Calculated properties

Compound; Symmetry; lab value; Theory; Result
Dy5Ru2Te2; Cmce; -; r2SCAN meta-GGA; "density 9.09 g/cm³; energy above competing phases 18 meV/atom; states at Fermi level 0.40 per eV per atom"
Cs2TiO3; Cmcm; -; r²SCAN+rVV10; "density 5.18 g/cm³; energy above competing phases -31 meV/atom; cohesive energy 5.18 eV/atom"
Mg3 N2; Ia3̄; density = 2.712 g/cm³ (Mn2O3 type), cohesive energy = 442.96 kcal/mol (enthalpy of atomisation at 298.15 K); r2SCAN meta-GGA; "density 2.74 g/cm³; energy above competing phases -366 meV/atom; cohesive energy 3.86 eV/atom"
Fe3GaGe2; P6/mmm; -; r2SCAN meta-GGA; "density 7.30 g/cm³; energy above competing phases -3 meV/atom; cohesive energy 4.18 eV/atom; states at Fermi level 0.30 per eV per atom"
Ag1 Au1 O2; P2₁/c; -; r2SCAN meta-GGA; "density 9.68 g/cm³; energy above competing phases -44 meV/atom; cohesive energy 3.18 eV/atom"
Sb2OTe2; P4/nmm; -; HSE06+D3; "density 6.96 g/cm³; energy above competing phases 194 meV/atom"
Ga1 O3 Si1; C2/c; -; r2SCAN meta-GGA; "density 4.33 g/cm³; cohesive energy 5.53 eV/atom"
Cu1 Ge4 Zr2; Cmcm; -; r2SCAN meta-GGA; "density 7.39 g/cm³; energy above competing phases -5 meV/atom; cohesive energy 4.96 eV/atom; states at Fermi level 0.27 per eV per atom"
L21 AgAuZn₂; -; -; r2SCAN meta-GGA; "density 11.65 g/cm³; energy above competing phases -5 meV/atom; states at Fermi level 0.23 per eV per atom"
N1 Si3 Ta5; P6₃/mcm; -; DFT (PBEsol); "density 13.07 g/cm³; energy above competing phases 18 meV/atom; states at Fermi level 0.35 per eV per atom"
Br2 Ni5 O12 Se4; P1̄; -; r²SCAN+U; "density 4.72 g/cm³; energy above competing phases 0 meV/atom"
AgAlSnS4; Imma; -; r²SCAN+rVV10; "density 4.44 g/cm³; energy above competing phases 6 meV/atom; cohesive energy 3.97 eV/atom"
B2 Mn1 W2; P4/mbm; -; r2SCAN meta-GGA; "density 13.91 g/cm³; energy above competing phases -56 meV/atom; cohesive energy 6.74 eV/atom; states at Fermi level 0.33 per eV per atom"
In1 Rh2 Te1; P2₁/c; -; r2SCAN meta-GGA; "density 9.85 g/cm³; energy above competing phases 41 meV/atom; cohesive energy 4.29 eV/atom; states at Fermi level 0.30 per eV per atom"
Sr3IrN3; P63/m; -; r2SCAN meta-GGA; "density 6.08 g/cm³; energy above competing phases 40 meV/atom; cohesive energy 4.50 eV/atom; states at Fermi level 0.47 per eV per atom"
Ag4 O4 Si1; P4₂/n; -; DFT (PBEsol); "density 6.84 g/cm³; energy above competing phases 31 meV/atom"